{"compound": "theta-aluminum oxide", "system": "Mg incorporated on the Al sublattice neighboring an Al vacancy defect, charge -1, spin 3/2, on the Al site with 4 O at a mean 1.77 Å and the Al site with 6 O at a mean 1.93 Å, about Cs symmetry, nucleus: O with 2 Al at 1.90 Å, with the most spin", "method": "HSE06", "remark": "the ground state is unsure", "isotropic hyperfine parameter a for ¹⁷O [MHz]": -15.8, "uniaxial hyperfine constant b of the oxygen-17 nucleus (A∥ = a + 2b) [MHz]": -44.5, "¹⁷O quadrupolar coupling constant CQ [MHz]": -15.5, "asymmetry parameter of the electric-field-gradient (EFG) tensor": 0.23, "Voronoi spin population of the atom [electrons]": 0.907, "s-orbital spin population in the atom's PAW sphere [electrons]": 0.013}
{"compound": "monoclinic hafnia", "system": "Ba incorporated on the Hf sublattice neighboring Ti incorporated on the Hf sublattice, charge -3, spin 1/2, about C1 symmetry, nucleus: O with 1 Ti at 1.83 Å, 1 Hf at 2.03 Å and 1 Ba at 2.40 Å, 1.83 Å from the atom with the most spin", "method": "PBEsol on HSE06 geometries", "isotropic hyperfine parameter a for ¹⁷O [MHz]": 3.56, "uniaxial hyperfine constant b of the oxygen-17 nucleus (A∥ = a + 2b) [MHz]": -1.16, "¹⁷O quadrupolar coupling constant CQ [MHz]": 1.83, "Voronoi spin population of the atom [electrons]": -0.013}
{"compound": "baddeleyite (zirconium dioxide)", "system": "Al incorporated on the Zr sublattice neighboring N incorporated on the O sublattice, charge -1, spin 1/2, on the O site with 3 Zr at a mean 2.09 Å, about C1 symmetry, nucleus: O with 4 Zr at 2.13 to 2.31 Å, 3.07 Å from the atom with the most spin", "method": "DD-PBE0 on HSE06 geometries", "remark": "this charge is never the stable one", "isotropic hyperfine parameter a for ¹⁷O [MHz]": -4.41, "uniaxial hyperfine constant b of the oxygen-17 nucleus (A∥ = a + 2b) [MHz]": -1.98, "¹⁷O quadrupolar coupling constant CQ [MHz]": -0.69, "Voronoi spin population of the atom [electrons]": 0.012}
{"compound": "HZO", "space_group": "#7", "system": "Au incorporated on the Hf sublattice, polar orthorhombic phase, Hf and Zr in alternate (001) planes, charge -2, spin 1/2, about C1 symmetry, nucleus: O with 1 Hf at 2.01 Å, 1 Zr at 2.10 Å and 1 Au at 2.16 Å, 2.16 Å from the atom with the most spin", "method": "PBEsol on HSE06 geometries", "isotropic hyperfine parameter a for ¹⁷O [MHz]": -61.1, "uniaxial hyperfine constant b of the oxygen-17 nucleus (A∥ = a + 2b) [MHz]": -18.2, "¹⁷O quadrupolar coupling constant CQ [MHz]": -4.25, "Voronoi spin population of the atom [electrons]": 0.119}
{"compound": "magnesium oxide", "system": "B incorporated on the Mg sublattice neighboring F incorporated on the O sublattice, charge +1, spin 1/2, about Cs symmetry, nucleus: O with 1 B at 1.53 Å and 5 Mg at 2.09 to 2.40 Å, 1.53 Å from the atom with the most spin, mean of 2 alike", "method": "HSE06", "isotropic hyperfine parameter a for ¹⁷O [MHz]": -70.1, "uniaxial hyperfine constant b of the oxygen-17 nucleus (A∥ = a + 2b) [MHz]": -7.34, "¹⁷O quadrupolar coupling constant CQ [MHz]": -4.25, "asymmetry parameter of the electric-field-gradient (EFG) tensor": 0.10, "Voronoi spin population of the atom [electrons]": 0.052, "s-orbital spin population in the atom's PAW sphere [electrons]": 0.007}
{"compound": "A-type lanthana", "system": "Ni incorporated on the La sublattice, charge -2, spin 1/2, about C1 symmetry, nucleus: O with 1 Ni at 2.10 Å and 5 La at 2.58 to 2.84 Å, 2.1 Å from the atom with the most spin", "method": "r2SCAN on HSE06 geometries", "remark": "in a test radical the isotropic part was over 25% off the all-electron value", "isotropic hyperfine parameter a for ¹⁷O [MHz]": -33.0, "uniaxial hyperfine constant b of the oxygen-17 nucleus (A∥ = a + 2b) [MHz]": -10.6}
{"compound": "alpha-quartz GeO2", "space_group": "P3121", "system": "vacancy of Ge next to a vacancy of O, charge +1, spin 1/2, about C1 symmetry, nucleus: O with 1 Ge at 1.77 Å, with the most spin", "method": "DD-PBE0 on HSE06 geometries", "isotropic hyperfine parameter a for ¹⁷O [MHz]": -42.5, "uniaxial hyperfine constant b of the oxygen-17 nucleus (A∥ = a + 2b) [MHz]": -139, "¹⁷O quadrupolar coupling constant CQ [MHz]": -14.8, "Voronoi spin population of the atom [electrons]": 0.969}
{"compound": "β-Ga2O3", "space_group": "C2/m", "system": "Fe on Ga's site next to Si on Ga's site, charge +1, spin 5/2, on the Ga site with 4 O at a mean 1.84 Å and the Ga site with 6 O at a mean 2.00 Å, about Cs symmetry, nucleus: O with 1 Si at 1.65 Å and 1 Fe at 2.10 Å, 2.1 Å from the atom with the most spin", "method": "PBEsol on HSE06 geometries", "isotropic hyperfine parameter a for ¹⁷O [MHz]": -9.90, "uniaxial hyperfine constant b of the oxygen-17 nucleus (A∥ = a + 2b) [MHz]": -2.50, "¹⁷O quadrupolar coupling constant CQ [MHz]": -3.19, "Voronoi spin population of the atom [electrons]": 0.080}
{"compound": "cubic yttria", "space_group": "#206", "system": "N incorporated on the O sublattice neighboring an Y vacancy defect, charge +1, spin 1/2, on the Y site with 6 O at a mean 2.28 Å, about C1 symmetry, nucleus: O with 1 N at 1.36 Å and 3 Y at 2.43 to 2.74 Å, 1.36 Å from the atom with the most spin, mean of 2 alike", "method": "HSE06", "isotropic hyperfine parameter a for ¹⁷O [MHz]": -16.6, "uniaxial hyperfine constant b of the oxygen-17 nucleus (A∥ = a + 2b) [MHz]": -26.6, "¹⁷O quadrupolar coupling constant CQ [MHz]": -11.7, "asymmetry parameter of the electric-field-gradient (EFG) tensor": 0.27, "Voronoi spin population of the atom [electrons]": 0.148, "s-orbital spin population in the atom's PAW sphere [electrons]": 0.003}